| Crystal | Symmetry | Method | Result |
|---|---|---|---|
| rhombohedral N1 Ti2 Zn1 | R3̄m, no. 166 | DFT-r2SCAN | partial DOS of Ti 3d states at EF per eV and Ti atom 1.02; partial DOS of Zn 3d states at EF per eV and Zn atom 0.016; partial DOS of N 2p states at EF per eV and N atom 0.065 |
| Sc5Ge4 | Pnma | DFT-r2SCAN | partial DOS of Sc 3d states at EF per eV and Sc atom 0.55; partial DOS of Ge 4s states at EF per eV and Ge atom 0.017; partial DOS of Ge 4p states at EF per eV and Ge atom 0.25 |
| tetragonal As1 Co1 O3 Sc1 Sr2 | P4/nmm, no. 129 | DFT-r2SCAN | partial DOS of Sr 4d states at EF per eV and Sr atom 0.055; partial DOS of Co 3d states at EF per eV and Co atom 0.53; partial DOS of Sc 3d states at EF per eV and Sc atom 0.011; partial DOS of As 4s states at EF per eV and As atom 0.008; partial DOS of As 4p states at EF per eV and As atom 0.27; partial DOS of O 2p states at EF per eV and O atom 0.005 |
| YMgGa2 | P4/mmm | DFT-r2SCAN | partial DOS of Y 4d states at EF per eV and Y atom 0.49; partial DOS of Ga 4s states at EF per eV and Ga atom 0.029; partial DOS of Ga 4p states at EF per eV and Ga atom 0.23 |
| tetragonal Cr2 Ir1 Ni1 | P4/mmm, no. 123 | DFT-r2SCAN | partial DOS of Cr 3d states at EF per eV and Cr atom 0.70; partial DOS of Ni 3d states at EF per eV and Ni atom 0.38; partial DOS of Ir 5d states at EF per eV and Ir atom 0.60 |
| monoclinic Cr1 Cu1 Te4 | C2/m, no. 12 | r2SCAN+rVV10 | partial DOS of Cu 3d states at EF per eV and Cu atom 0.075; partial DOS of Cr 3d states at EF per eV and Cr atom 0.14; partial DOS of Te 5s states at EF per eV and Te atom 0.012; partial DOS of Te 5p states at EF per eV and Te atom 0.26 |
| monoclinic Ba2 Ga1 Pt2 | C2/c, no. 15 | DFT-r2SCAN | partial DOS of Ba 5d states at EF per eV and Ba atom 0.19; partial DOS of Pt 5d states at EF per eV and Pt atom 0.089; partial DOS of Ga 4s states at EF per eV and Ga atom 0.020; partial DOS of Ga 4p states at EF per eV and Ga atom 0.32 |
| cubic Co1 Ga1 Mn1 Rh1 | F4̄3m, no. 216 | DFT-r2SCAN | partial DOS of Mn 3d states at EF per eV and Mn atom 0.27; partial DOS of Co 3d states at EF per eV and Co atom 0.29; partial DOS of Rh 4d states at EF per eV and Rh atom 0.25; partial DOS of Ga 4s states at EF per eV and Ga atom 0.024; partial DOS of Ga 4p states at EF per eV and Ga atom 0.14 |
| tetragonal Al2 Bi1 Y5 | I4/mcm, no. 140 | DFT-r2SCAN | partial DOS of Y 4d states at EF per eV and Y atom 0.91; partial DOS of Al 3p states at EF per eV and Al atom 0.29; partial DOS of Bi 6s states at EF per eV and Bi atom 0.012; partial DOS of Bi 6p states at EF per eV and Bi atom 0.058 |
| Mo2Rh5Pt | Amm2 | DFT-r2SCAN | partial DOS of Mo 4d states at EF per eV and Mo atom 0.70; partial DOS of Rh 4d states at EF per eV and Rh atom 0.87; partial DOS of Pt 5d states at EF per eV and Pt atom 0.59 |
| RhPt2Zn | Cmmm | DFT-r2SCAN | partial DOS of Rh 4d states at EF per eV and Rh atom 1.25; partial DOS of Pt 5d states at EF per eV and Pt atom 0.61; partial DOS of Zn 3d states at EF per eV and Zn atom 0.011 |
| rhombohedral Fe8 Hf3 Zn1 | R3m, no. 160 | DFT-r2SCAN | partial DOS of Hf 5d states at EF per eV and Hf atom 0.68; partial DOS of Fe 3d states at EF per eV and Fe atom 0.67; partial DOS of Zn 3d states at EF per eV and Zn atom 0.035 |